Simulation summary

When Ba₈Sb₃AsI₄ [R3̄m] is calculated with r²SCAN+rVV10, the minimum barium–arsenic bond distance d_min is 3.31 Å, the minimum barium–antimony bond distance d_min is 3.40 Å and the minimum barium–iodine bond distance d_min is 3.69 Å. When GaInZnSe₃S [P1] is calculated with r²SCAN+rVV10, the minimum gallium–sulfur bond distance d_min is 2.29 Å, the minimum zinc–sulfur bond distance d_min is 2.34 Å, the minimum gallium–selenium bond distance d_min is 2.41 Å and the minimum indium–sulfur bond distance d_min is 2.49 Å. When TaCrFe4 [P-3m1] is calculated with r2SCAN meta-GGA, the NN Fe–Fe separation is 2.38 Å, the minimum chromium–iron bond distance d_min is 2.77 Å and the minimum tantalum–iron bond distance d_min is 2.81 Å. When Nb₅ZrBa₃O₁₂ [P4/nmm] is calculated with r2SCAN meta-GGA, the minimum niobium–oxygen bond distance d_min is 1.95 Å, the minimum zirconium–oxygen bond distance d_min is 2.02 Å and the minimum barium–oxygen bond distance d_min is 2.84 Å. When CrSbSe [P2₁3] is calculated with r2SCAN meta-GGA, the minimum chromium–selenium bond distance d_min is 2.60 Å and the minimum antimony–selenium bond distance d_min is 2.64 Å. We ran r²SCAN+rVV10 on Y₈Te₄Se₃S [R3̄m] and found that its minimum yttrium–sulfur bond distance d_min is 2.71 Å, its minimum yttrium–selenium bond distance d_min is 2.83 Å and its minimum yttrium–tellurium bond distance d_min is 3.09 Å. When Cu₂Rh₄Sr₃ [C2/m] is calculated with r2SCAN meta-GGA, the NN Rh–Rh separation is 2.50 Å, the minimum rhodium–copper bond distance d_min is 2.56 Å, the minimum strontium–rhodium bond distance d_min is 2.87 Å and the minimum strontium–copper bond distance d_min is 3.12 Å. We ran r2SCAN meta-GGA on Mn₃Zr₂ [Fdd2] and found that its NN Mn–Mn separation is 2.59 Å and its minimum zirconium–manganese bond distance d_min is 2.84 Å. We ran r2SCAN meta-GGA on PtBa₃LiO₆ [R3̄c] and found that its minimum platinum–oxygen bond distance d_min is 2.01 Å, its minimum lithium–oxygen bond distance d_min is 2.30 Å and its minimum barium–oxygen bond distance d_min is 2.63 Å. When MoVFeO₇ [P1̄] is calculated with r²SCAN+U, the minimum vanadium–oxygen bond distance d_min is 1.66 Å, the minimum molybdenum–oxygen bond distance d_min is 1.70 Å and the minimum iron–oxygen bond distance d_min is 1.97 Å. When GaRuNb [P6̄2m] is calculated with r2SCAN meta-GGA, the minimum ruthenium–gallium bond distance d_min is 2.58 Å and the minimum niobium–ruthenium bond distance d_min is 2.73 Å. We ran r2SCAN meta-GGA on PdIrHf₂ [Fm3̄m] and found that its minimum hafnium–iridium bond distance d_min is 2.84 Å and its minimum hafnium–palladium bond distance d_min is 2.84 Å.